DFT results

1. Y6NiPdAg4 (C2/m): AM05 calculated energy band gap 0.00 eV
2. MnNi5 (P-6m2): DFT-HSE06 V/N 12.1 Å³ per atom
3. BeCdHgZnS4 (Pm): DFT-PBEsol formation energy from the elements -0.64 eV/atom
4. Sr6AsN (C2/m), -2% uniaxial strain along [100]: DFT-PBEsol calculated energy band gap 0.00 eV
5. LaSn (Cmcm): DFT-HSE06 V/N 31.9 Å³ per atom
6. CdScInO4 (Imma): DFT-r2SCAN conduction-band effective mass 0.29 mₑ
7. CuInGa4Te8 (P-42m): PET-OMAD-S (machine-learned potential) elastic stiffness coefficient c44 23.70 GPa, Poisson's ratio (Hill) 0.258, longitudinal sound speed in the polycrystalline material 3.177 km s⁻¹, v_t (polycrystal) 1.815 km s⁻¹, Debye temperature from elastic constants 193.4 K
8. Zr2MgAl (Cmmm), on the lattice of Zr2ZnAl: DFT-HSE06 D(E) averaged from about 0.2 eV below to about 0.2 eV above E_F 0.568 states/eV per atom